DFT results

Co in P6_3/mmc, #194, He_i diffusion, ferromagnetic, in the fastest direction, along [001], under 1 bar of He, as if the solution stayed dilute and no compound formed | r2SCAN + harmonic transition-state theory on rescaled RPBE geometries and vibrations (remark: not checked against measurements; rough, as the barrier is comparable to kT; this functional tends to overestimate metals' moments) | log10 of the permeability in atoms/(m s) (100 °C) -47.7 | log10 of the permeability in atoms/(m s) (400 °C) -19.2 | log10 of the permeability in atoms/(m s) (800 °C) -6.0
reaction Al(acac)I2* → Al(acac)I* + I* on Al/Cu-terminated η2-CuAl(001) (axes b < c < a), acac: acetylacetonate | optB88-vdW//rev-vdW-DF2 (remark: the same calculation in rev-vdW-DF2 missed its lab check) | activation barrier from the adsorbed reactant 0.06 eV | energy of the transition state relative to the gas-phase reactant -2.53 eV